| formula | system | method | remark | Cl Bader charge (ground state) [e] | Cl Bader charge (core-hole state, incl. hole charge) [e] | number of electrons gained by the adsorbate on core-hole formation from Bader analysis, which overestimates the charge transfer |
|---|---|---|---|---|---|---|
| Si(100)-(2×1), with one OH and one H on each dimer, and every OH on the same side of the row | Cl atom (bonded to Si of the surface) of reacted ClF3 (split into Cl (on Si) and 3 × F (on Si)), coverage 0.85 per nm² | r²SCAN on r²SCAN+rVV10 geometries | other products may be lower | -0.73 | 0.03 | 0.23 |